Computed values

Compound, Case, Functional, Calculated smallest direct gap [eV]
Mo2S3Se, "atomically thin sheet, uniaxial strain of +1.5% parallel to the shortest primitive vector, no Poisson relaxation", GFN1-xTB (tight binding), 1.310